DFT results

At the PBE level, TaB [Fm-3m] shows a formation energy per atom of -0.7 eV per atom.
At the PET-OMat-S (machine-learned potential) level, TaAlCSi [R3m] shows a formation energy per atom of -0.2 eV per atom.
At the PET-OMat-S (machine-learned potential) level, Al2RuNbTi [I4mm] shows a formation energy per atom of -0.4 eV per atom.
At the PBEsol level, Si5C [I-4m2] shows a formation energy per atom of 0.2 eV per atom.
According to PET-MAD-S 1.6 (machine-learned potential), AgInSe2 [P4/nmm] has a formation energy per atom of -0.4 eV per atom. In the lab, AgInSe2 (I-42d) shows a formation enthalpy of -241.8 kJ/mol.
At the PBE+D3 level, Ga2InP2As [P3m1] (remark: doubtful: it includes the strain energy of another functional's geometry) shows a formation energy per atom of -0.6 eV per atom.
According to SevenNet-l3i5 (machine-learned potential), RuScBiTiO6 [R3] has a formation energy per atom of -2.0 eV per atom.
At the PBEsol level, ordered CsGaBr1.5Cl1.5 [Fmm2] shows a formation energy per atom of -1.4 eV per atom.
At the r2SCAN+rVV10 level, an isolated sheet of β-PbO (1 layer) shows a formation energy per atom of -1.2 eV per atom.
According to PBEsol+D3(BJ), Cd3F2Br2Cl2 [Fmmm] has a formation energy per atom of -1.3 eV per atom.
According to PBE, ordered GaSb0.25As0.75 [P-43m] has a formation energy per atom of -0.3 eV per atom.
According to PET-OMat-S (machine-learned potential), wurtzite CdS [P63mc] has a formation energy per atom of -0.6 eV per atom. When it is measured, the formation enthalpy is -161.9 kJ/mol, or -0.839 eV/atom (hexagonal).
According to r2SCAN+rVV10, Sn2SiGeS8 [C2] (remark: doubtful: it includes the strain energy of another functional's geometry) has a formation energy per atom of -0.5 eV per atom.
According to LDA, an isolated sheet of Pt3Se4Te2 [P3m1] (1 layer) has a formation energy per atom of -0.3 eV per atom.
At the PBEsol level, AlTi [P-3m1] (remark: doubtful: it includes the strain energy of another functional's geometry) shows a formation energy per atom of -0.1 eV per atom. In experiments on AlTi (L10 (γ), P4/mmm), the formation enthalpy is -75.3 kJ/mol, or -0.39 eV/atom (298 K).
According to r2SCAN, Ge7Si5 [Cm] has a formation energy per atom of 0.0 eV per atom.